Calculations on single hydrogen atom at an oxygen vacancy site in a-InGaZnO4 (+1 charge state, H–In bond lengths 1.91 Å and 1.95 Å, shortest H···O distance 2.53 Å) with r²SCAN (remark: a learned potential made the glass; this method's wavenumbers just missed their lab check) yield an ω_max of H (harmonic) of 1485 1/cm and a Bader charge of H of -0.47 e.

Calculations on H_i defect in amorphous In-Ga-Zn oxide, cation ratio In:Ga:Zn = 1:1:2 (charge state -1, H bonded to Ga (1.72 Å) and In (1.88 Å), closest O 2.46 Å away from H) with r²SCAN (remark: a learned potential made the glass; this method's wavenumbers just missed their lab check) yield an ω_max of H (harmonic) of 1675 1/cm and a Bader charge of H of -0.46 e.

Calculations on amorphous In2O3 containing an H_i defect (charge: -1, H–In bond: 1.72 Å, nearest O to H: 2.53 Å) with r²SCAN (remark: a learned potential made the glass; this method's wavenumbers just missed their lab check) yield an ω_max of H (harmonic) of 1735 1/cm and a Bader charge of H of -0.32 e.

Calculations on V_O containing one H in amorphous In_2Ga_1Zn_1O_x (-1 charge state, H–In bond lengths 1.87 Å and 2.06 Å, shortest H···O distance 2.58 Å) with r²SCAN (remark: a learned potential made the glass; this method's wavenumbers just missed their lab check) yield an ω_max of H (harmonic) of 1325 1/cm and a Bader charge of H of -0.50 e.

Calculations on interstitial H in amorphous Ga-Zn-O with an Ga/Zn atomic ratio of 1/1 (-1 charge state, H–Zn bond lengths 1.60 Å and 1.67 Å, shortest H···O distance 2.65 Å) with r²SCAN (remark: a learned potential made the glass; this method's wavenumbers just missed their lab check) yield an ω_max of H (harmonic) of 1685 1/cm and a Bader charge of H of -0.40 e.

Calculations on interstitial H in amorphous In-Ga-O with an In/Ga atomic ratio of 1/5 (charge state -1, H bonded to Ga (1.62 Å) and In (2.02 Å), closest O 2.61 Å away from H) with r²SCAN (remark: a learned potential made the glass; this method's wavenumbers just missed their lab check) yield an ω_max of H (harmonic) of 1730 1/cm and a Bader charge of H of -0.44 e.

With r²SCAN, we obtain for H_i defect in amorphous In-Ga-Zn oxide, cation ratio In:Ga:Zn = 5:1:6 (charge state -1, H bonded to In (1.86 Å) and Zn (1.87 Å), closest O 2.33 Å away from H) (remark: a learned potential made the glass; this method's wavenumbers just missed their lab check) an ω_max of H (harmonic) of 1406 1/cm and a Bader charge of H of -0.45 e.

Calculations on an O vacancy holding one H in amorphous In-Ga-Sn-Zn oxide (In:Ga:Sn:Zn = 2:1:1:2) (+1 charge state, H–Ga bond lengths 1.63 Å and 2.10 Å, shortest H···O distance 2.63 Å) with r²SCAN (remark: a learned potential made the glass; this method's wavenumbers just missed their lab check) yield an ω_max of H (harmonic) of 1602 1/cm and a Bader charge of H of -0.48 e.

With r²SCAN, we obtain for H_i defect in amorphous In-Ga-Zn oxide, cation ratio In:Ga:Zn = 2:3:1 (charge: -1, H–Ga bond: 1.53 Å, nearest O to H: 2.55 Å) (remark: a learned potential made the glass; this method's wavenumbers just missed their lab check) an ω_max of H (harmonic) of 2031 1/cm and a Bader charge of H of -0.36 e.

Calculations on interstitial H in amorphous In-Zn-O with an In/Zn atomic ratio of 1/3 (-1 charge state, H–Zn bond lengths 1.72 Å and 1.83 Å, shortest H···O distance 2.46 Å) with r²SCAN (remark: a learned potential made the glass; this method's wavenumbers just missed their lab check) yield an ω_max of H (harmonic) of 1265 1/cm and a Bader charge of H of -0.44 e.

With r²SCAN, we obtain for an O vacancy with one H inside, in amorphous InGaO (cation ratio In:Ga = 3:1) (in charge state +1, with hydrogen bound to three indium atoms (1.85, 2.27, 2.28 Å) and 2.65 Å from the nearest oxygen) (remark: a learned potential made the glass; this method's wavenumbers just missed their lab check) an ω_max of H (harmonic) of 1395 1/cm and a Bader charge of H of -0.47 e.

Calculations on interstitial H in amorphous Ga-Zn-O with an Ga/Zn atomic ratio of 1/2 (charge: -1, H–Ga bond: 1.56 Å, nearest O to H: 2.58 Å) with r²SCAN (remark: a learned potential made the glass; this method's wavenumbers just missed their lab check) yield an ω_max of H (harmonic) of 1932 1/cm and a Bader charge of H of -0.40 e.

Calculations on interstitial H in amorphous In-Ga-Zn oxide (In:Ga:Zn = 4:2:3) (charge -1, with H bonded to Ga at 1.62 Å, Zn at 1.81 Å, and 2.53 Å from the nearest O) with r²SCAN (remark: a learned potential made the glass; this method's wavenumbers just missed their lab check) yield an ω_max of H (harmonic) of 1803 1/cm and a Bader charge of H of -0.48 e.

Calculations on V_O containing one H in amorphous In_1Ga_2Zn_1O_x (charge: +1, H–Ga bond: 1.55 Å, nearest O to H: 2.74 Å) with r²SCAN (remark: a learned potential made the glass; this method's wavenumbers just missed their lab check) yield an ω_max of H (harmonic) of 1922 1/cm and a Bader charge of H of -0.38 e.

With r²SCAN, we obtain for H_i defect in amorphous In-Ga-Zn oxide, cation ratio In:Ga:Zn = 1:4:1 (-1 charge state, H–In bond lengths 1.86 Å and 1.99 Å, shortest H···O distance 2.59 Å) (remark: a learned potential made the glass; this method's wavenumbers just missed their lab check) an ω_max of H (harmonic) of 1422 1/cm and a Bader charge of H of -0.45 e.

With r²SCAN, we obtain for interstitial H in amorphous In-Ga-Zn oxide (In:Ga:Zn = 3:2:1) (charge -1, with H bonded to Zn at 1.85 Å, In at 1.87 Å, and 2.51 Å from the nearest O) (remark: a learned potential made the glass; this method's wavenumbers just missed their lab check) an ω_max of H (harmonic) of 1332 1/cm and a Bader charge of H of -0.46 e.